DFT (r2SCAN) run on ZrGa2Al (P4/mmm) finished: atomic volume = 17.0 Å³/atom
DFT (r2SCAN) run on PuLa2S5 (Pnma) finished: magnetisation μ0M = 0.25 T